crystal  symmetry  functional  result
Sc3AlN2  P63/mmc  r2SCAN+rVV10  atomic volume 14.4 A^3/atom
MgNi2P (magnesium nickel phosphide)  Pnma, #62  r²SCAN  heat of formation -0.58 eV/atom